DFT results

Crystal	Space group	System	Functional	Remark	Phonon contribution to the c-axis resistivity at 300 K [μΩ·cm]
Ti2CSn MAX phase	P63/mmc	+2% uniaxial strain along [0001]	PBEsol	doubtful: the result may have an error that comes from the set-up or the analysis	26.43